First-principles data

Ge(100)-(2×1), with one H on each dimer atom versus amorphous SiO2 with 4.1 OH per nm², initial uptake of HfCl4 with no inhibitor, precursor at 10 Pa; transition-state theory on rev-vdW-DF2//r²SCAN+rVV10 (no better than guessing on published processes) (remark: this method missed its lab check on sticking probabilities; first steps on ideal surfaces, not a film's selectivity; one patch of a glass that a learned potential made; the limits are for a further step that takes 1 s or no time; the slab has a lower form; this approach missed its lab check on selectivity); log10(uptake rate on H-terminated Ge / uptake rate on SiO₂) at 150 °C (lower bound) -15.2; log10(uptake rate on H-terminated Ge / uptake rate on SiO₂) at 250 °C (lower bound) -12.5; log10(uptake rate on H-terminated Ge / uptake rate on SiO₂) at 350 °C (lower bound) -10.4; log10 uptake rate ratio (H-terminated Ge/SiO₂, 150 °C, upper bound) -12.5; log10 uptake rate ratio (H-terminated Ge/SiO₂, 250 °C, upper bound) -10.5; log10 uptake rate ratio (H-terminated Ge/SiO₂, 350 °C, upper bound) -8.8